Calculated properties

With HSEsol, we obtain for trigonal Mg2Zn4SeTe5 (space group P3m1) (on the lattice of Cd2Zn4SeTe5) a computed smallest direct gap of 1.537 eV.